Q: What does DFT-r2SCAN give for the (001) surface of SrMnPF (P4/nmm) (remark: may be polar)?
A: The surface energy γ is 1.09 J/m^2.

Task: estimate the DFT-r2SCAN result for the (010) facet of Ta2LaSrO3N3 (Cm).
Answer: surface energy γ 1.52 J/m^2